DFT results

Compound, Space group, Case, Theory, Remark, Result
monoclinic gallia, -, "Li dopant on a Ga site, Ga sublattice position coordinated by 4 O atoms, mean separation 1.84 Å, total spin magnetization 2 μB (charge state 0), 1 μB (charge state -1)", HISS, "such barriers missed their lab check, and real ones can be far lower", "ΔE_b for e⁻ capture (Marcus), initial charge state 0 0.70 eV"
beta-silicon nitride, P6_3/m, "Mg dopant on a Si site, net magnetization 2 μB (q = 0), 1 μB (q = -1)", DFT-r2SCAN, "depends on the cell's size; such barriers missed their lab check, and real ones can be far lower", "nonradiative hole capture barrier in the Marcus approximation, charge state -1 before capture 0.00 eV"
wurtzite GaN, P63mc, "vacancy of Ga next to interstitial H, net spin 1 μB at charge +1 and 2 μB at charge 0", DD-r2SCAN, "the spin is unsure; may be a broken-symmetry spin state; such barriers missed their lab check, and real ones can be far lower", "nonradiative hole capture barrier in the Marcus approximation, charge state 0 before capture 0.06 eV"
monoclinic HfO2, P21/c, "Ni on Hf's site, net spin 2 μB at charge -2 and 1 μB at charge -3", DFT-r2SCAN, "the carrier changes its orbital on the way; one vibration describes it poorly; the host also self-traps holes; from an extrapolated curve; such barriers missed their lab check, and real ones can be far lower", "nonradiative hole capture barrier in the Marcus approximation, charge state -3 before capture 1.37 eV"
diamond cubic Si, Fd-3m, "Au on Si's site next to C on Si's site, net spin 0 μB at charge +1 and 1 μB at charge 0", DFT-HSE06, "such barriers missed their lab check, and real ones can be far lower", "ΔE_b for e⁻ capture (Marcus), initial charge state +1 1.46 eV; hole capture barrier E_b (classical, CCD, initial charge state q = 0) 0.08 eV; nonradiative hole capture barrier in the Marcus approximation, charge state 0 before capture 0.06 eV"
quartz (silicon dioxide), P3_221, "Pd dopant on a Si site, net magnetization 1 μB (q = +1), 2 μB (q = 0)", DD-r2SCAN, "the spin is unsure; a lower state was found; such barriers missed their lab check, and real ones can be far lower", "nonradiative hole capture barrier in the Marcus approximation, charge state 0 before capture 0.37 eV"
4H-SiC, P63mc, "interstitial Ta, net spin 0 μB at charge +3 and 1 μB at charge +2", DD-r2SCAN, "such barriers missed their lab check, and real ones can be far lower", "ΔE_b for e⁻ capture (Marcus), initial charge state +3 1.99 eV; hole capture barrier E_b (classical, CCD, initial charge state q = +2) 0.42 eV; nonradiative hole capture barrier in the Marcus approximation, charge state +2 before capture 0.27 eV"
InGaZnO4 (IGZO), P2/m, "gallium–oxygen divacancy, no cation disorder, O site with first shell of 2 Ga + 2 Zn at mean distance 1.99 Å, net spin moment 2 μB in charge state +1 and 1 μB in charge state 0", DFT-HSE06, "one charge is never the lowest (negative U); the carrier changes its orbital on the way; such barriers missed their lab check, and real ones can be far lower", "ΔE_b for e⁻ capture (Marcus), initial charge state +1 0.34 eV; hole capture barrier E_b (classical, CCD, initial charge state q = 0) 0.00 eV; nonradiative hole capture barrier in the Marcus approximation, charge state 0 before capture 0.00 eV"
zinc-blende Si0.5Ge0.5, -, "Cd dopant on a Si site, chemically ordered alloy, total spin moment of 1 μ_B in the -1 charge state and 0 μ_B in the -2 charge state", HISS, "such barriers missed their lab check, and real ones can be far lower", "ΔE_b for e⁻ capture (Marcus), initial charge state -1 0.35 eV; nonradiative hole capture barrier in the Marcus approximation, charge state -2 before capture 0.43 eV"
α-aluminium oxide, -, "Ir at an interstitial site, net magnetization 0 μB (q = +3), 1 μB (q = +2), metastable geometry for q = +2", DD-r2SCAN, "the same atoms are lower as another defect; such barriers missed their lab check, and real ones can be far lower", "ΔE_b for e⁻ capture (Marcus), initial charge state +3 0.86 eV; hole capture barrier E_b (classical, CCD, initial charge state q = +2) 2.08 eV; nonradiative hole capture barrier in the Marcus approximation, charge state +2 before capture 1.62 eV"
monoclinic zirconium oxide, -, "Li dopant on a Zr site, net magnetization 1 μB (q = 0), 0 μB (q = -1)", DD-r2SCAN, "the host also self-traps holes; such barriers missed their lab check, and real ones can be far lower", "nonradiative hole capture barrier in the Marcus approximation, charge state -1 before capture 0.02 eV"